First-principles data

Formula & System & Method & Ag–Br Wiberg bond index & Smallest Ag–O(water) Wiberg bond index (WBI) & Maximum silver–water bond order (Wiberg) \\
\hline
aqueous [AgBr(H2O)2] & distorted T-shaped, singlet & ωB97M-V/SMD//B3LYP-D4 with no outer waters & 0.39 & 0.06 & 0.13 \\